DFT results

## H-adsorbed Si(100) (θ = 3.4 H/nm², clean starting surface: p(2×2), buckled dimers), 1.18 nm² cell
HSE06//r2SCAN+rVV10 results
remark: r2SCAN+rVV10 missed its lab check on level shifts
vacuum-level shift ΔE_vac from the unmodified surface, with the slab-interior potential as reference: -0.20 eV

## HF-exposed hydroxylated m-HfO2(001) (starting surface 7.6 bridging OH/nm², HF uptake 1.9 per nm²), 1.05 nm² cell
HSE06//r2SCAN+rVV10 results
vacuum-level shift ΔE_vac from the unmodified surface, with the slab-interior potential as reference: -0.19 eV